1. trigonal AlZr$_{3}$CN (P$\bar{3}$m1): MS-B86bl density of states within about 0.4 eV of the Fermi energy 0.371 states/eV per atom
2. tetragonal AlAu$_{5}$Mg (P4/mmm): r²SCAN+SOC density of states within about 0.4 eV of the Fermi energy 0.274 states/eV per atom